First-principles data

Compound & Case & Method & Remark & Result \\
\hline
the sublimation Ti2(C7H17N2O)4O2(s) → Ti2(C7H17N2O)4O2(g) (C7H17N2O has SMILES CN(C)CC([O-])CN(C)C) & molecular crystal, space group C2/c, 2 formula units per primitive cell, an ordered model of a disordered crystal & PBE0-D4//rev-vdW-DF2 & the same calculation in rev-vdW-DF2 missed its lab check on differences between like compounds & sublimation energy excluding zero-point and thermal contributions 156.9 kJ mol⁻¹; subl. enthalpy (298 K, ΔE$_{static}$ − 2RT approximation) 152.0 kJ mol⁻¹; ΔE$_{disp}$ (D4 part of the static sublimation energy) 177.4 kJ mol⁻¹ \\
solid Ca(C11H14F6NO3)2 (C11H14F6NO3 has SMILES CCOCCOCCN=C(C=C([O-])C(F)(F)F)C(F)(F)F) & molecular crystal, space group P21, 4 formula units per primitive cell, hypothetical packing copied from the Ba analogue & rev-vdW-DF2 & this method missed its lab check on differences between like compounds; this functional's sublimation energies depend on the pseudopotentials & sublimation energy excluding zero-point and thermal contributions 138.3 kJ mol⁻¹; subl. enthalpy (298 K, ΔE$_{static}$ − 2RT approximation) 133.4 kJ mol⁻¹; intermolecular cohesive energy (molecules fixed in their crystal conformation) 189.3 kJ mol⁻¹; monomer relaxation energy E(optimized) − E(crystal geometry) -51.0 kJ mol⁻¹ \\
solid Gd(C13H23)3 (C13H23 has SMILES C=C(C=C([CH2-])C(C)(C)C)C(C)(C)C) & molecular crystal, SG P$\bar{1}$, 2 f.u./primitive cell, hypothetical packing modeled on the Nd analog & PBE0-D4//rev-vdW-DF2 & the same calculation in rev-vdW-DF2 missed its lab check on differences between like compounds & sublimation energy excluding zero-point and thermal contributions 136.4 kJ mol⁻¹; subl. enthalpy (298 K, ΔE$_{static}$ − 2RT approximation) 131.5 kJ mol⁻¹; ΔE$_{disp}$ (D4 part of the static sublimation energy) 167.6 kJ mol⁻¹ \\
solid Y(C13H28N3)3 (C13H28N3 has SMILES CC(C)N=C([N-]C(C)C)N(C(C)C)C(C)C) & molecular crystal, SG P21/c, 4 f.u./primitive cell, hypothetical packing modeled on the Ce analog & PBE0-D4//rev-vdW-DF2 & the same calculation in rev-vdW-DF2 missed its lab check on differences between like compounds & sublimation energy excluding zero-point and thermal contributions 141.3 kJ mol⁻¹; subl. enthalpy (298 K, ΔE$_{static}$ − 2RT approximation) 136.3 kJ mol⁻¹; ΔE$_{disp}$ (D4 part of the static sublimation energy) 179.7 kJ mol⁻¹ \\
direct conversion of solid CdI$_{2}$ into CdI$_{2}$ vapor & layered, space group P3m1, Z = 10 per primitive cell & r2SCAN+rVV10//rev-vdW-DF2 & the same calculation in rev-vdW-DF2 missed its lab check on differences between like compounds & sublimation energy excluding zero-point and thermal contributions 154.2 kJ mol⁻¹; subl. enthalpy (298 K, ΔE$_{static}$ − 2RT approximation) 149.3 kJ mol⁻¹ \\
the sublimation Ga2(C7H16NO2)2(Me)4(s) → Ga2(C7H16NO2)2(Me)4(g) (C7H16NO2 has SMILES COCCNCC(C)(C)[O-]) & molecular crystal, space group P-1, 2 formula units per primitive cell, hypothetical packing copied from the Al analogue & r2SCAN-D4//rev-vdW-DF2 & the same calculation in rev-vdW-DF2 missed its lab check on differences between like compounds & sublimation energy excluding zero-point and thermal contributions 136.1 kJ mol⁻¹; subl. enthalpy (298 K, ΔE$_{static}$ − 2RT approximation) 131.2 kJ mol⁻¹; ΔE$_{disp}$ (D4 part of the static sublimation energy) 91.3 kJ mol⁻¹ \\
sublimation Zn4(C4H10NO)4(Me)4(s) → Zn4(C4H10NO)4(Me)4(g) (C4H10NO has SMILES CCN([O-])CC) & molecular solid, P21/c, 4 f.u. per primitive cell & rev-vdW-DF2 & this method missed its lab check on differences between like compounds; this functional's sublimation energies depend on the pseudopotentials & sublimation energy excluding zero-point and thermal contributions 162.6 kJ mol⁻¹; subl. enthalpy (298 K, ΔE$_{static}$ − 2RT approximation) 157.6 kJ mol⁻¹; intermolecular cohesive energy (molecules fixed in their crystal conformation) 171.0 kJ mol⁻¹; monomer relaxation energy E(optimized) − E(crystal geometry) -8.4 kJ mol⁻¹ \\
solid C15H39N4SbSi3 (SMILES C[Si](C)(C)[N]1CCN2CC[N]([Si](C)(C)C)[Sb]1[N]([Si](C)(C)C)CC2) & molecular solid, R$\bar{3}$, 2 f.u. per primitive cell & r2SCAN+rVV10//rev-vdW-DF2 & the same calculation in rev-vdW-DF2 missed its lab check on differences between like compounds & sublimation energy excluding zero-point and thermal contributions 138.1 kJ mol⁻¹; subl. enthalpy (298 K) 134.3 kJ mol⁻¹ \\